At the HSE level, a molybdenum substitutional on titanium in antiferrodistortive strontium titanate (charge -1, spin 3/2, about C4h symmetry, nucleus: Mo with 6 O at 2.02 Å, part of the defect and with the most spin) (remark: transition-metal guests' couplings missed their lab check; some of the distortion may be the host's own; the orbital term is left out, and may be large) shows a smallest-magnitude principal value of the ⁹⁵Mo hyperfine tensor of 73.7 MHz, a principal value of A(⁹⁵Mo) second largest in magnitude of 73.7 MHz, a ⁹⁵Mo hyperfine A-tensor eigenvalue with the largest absolute value of 73.9 MHz and a core-polarization contribution to the isotropic ⁹⁵Mo hyperfine constant of 13.5 MHz.